1. AlPSiS (No. 156), 2D form, 1-layer: r²SCAN+D3(BJ)-ATM cleavage energy 0.23 J/m2
2. WMo2S3Te3 (No. 8), 2D form, 2 ML: r²SCAN+rVV10 cleavage energy 0.55 J/m2
3. SbP (antimony phosphide) (No. 160), 2D form, 3 ML: rVV10 cleavage energy 0.77 J/m2
4. ZrSSe (Pmn21), sheet, 3 layers: r²SCAN+D3(BJ)-ATM cleavage energy 0.27 J/m2
5. Ni3GaTe2 (No. 194), 2D form, 1-layer: rVV10 cleavage energy 0.55 J/m2
6. BiSBr (bismuth sulfobromide) (No. 11), 2D form, 2 ML: rVV10 cleavage energy 0.30 J/m2
7. Ti2PdS6 (P-1), sheet, 2 layers: r²SCAN+D3(BJ) cleavage energy 0.46 J/m2
8. Hf2Pt2S3Se5 (No. 8), 2D form, 1-layer: HSE06+D3 cleavage energy 0.28 J/m2